Simulation summary

With WC, we obtain for RhCu₂ in Immm, #71 a density of states within about 0.2 eV of the Fermi level of 1.042 states/eV per atom, a mean Fermi velocity of 3.115 10⁵ m/s, a Drude plasma energy (mean over directions) of 5.612 eV and a resistivity times mean free path, ρλ (mean over directions) of 7.318 10⁻¹⁶ Ω m².
Calculations on PdPt₇Si₄ in I4̄2m, #121 with GGA-PBEsol yield a longitudinal speed of sound in a polycrystal of 4.777 km/s, a transverse speed of sound in a polycrystal of 2.319 km/s and an elastic Debye temperature of 312.8 K.
Calculations on ScZrRuFe in F-43m with PET-OMat-S (machine-learned potential) (remark: without LO-TO splitting) yield a top optical phonon of 256 cm⁻¹.
With optB86b-vdW, we obtain for LaAl₃ (lanthanum trialuminide) in Pmmn, #59 a volume of 21.9 Å³ per atom.